Simulation summary

Crystal & Symmetry & System & experimental value & Method & Remark & Calculated electronic band gap [eV] \\
\hline
Nb6PtGa & I4/mmm & - & - & HSE12s & - & 0.00 \\
monoclinic gold & C2/m, No. 12 & (110) surface plane, film thickness 9.9 Å & bulk Au (phase not stated): band gap 0 eV (a metal, no gap) & DFT (r2SCAN) & - & 0.00 \\
tetragonal ordered Ta0.5Nb0.5C & I41/amd, No. 141 & (001) surface plane, film thickness 8.9 Å & - & r2SCAN+SOC & - & 0.00 \\
Mg3IrCu2 & P-3m1 & - & - & WC & - & 0.00 \\
monoclinic intermetallic Pt3AgCu8 & C2/m, No. 12 & (001) surface plane, film thickness 6.4 Å & - & DFT (r2SCAN) & - & 0.00 \\
strontium copper oxide SrCuO2 & - & thin (100)-oriented layer, approximately 9 Å thick, with Co on the outermost Cu sites & - & DFT (r2SCAN) & - & 0.00 \\
triclinic lanthanum cobalt nitride LaCoN3 & P-1, No. 2 & - & - & BLYP & - & 0.41 \\
tetragonal magnesium manganese oxide Mg3MnO4 & I4/mmm, No. 139 & (100) surface plane, film thickness 8.5 Å & - & DFT (r2SCAN) & not the ground state & 0.64 \\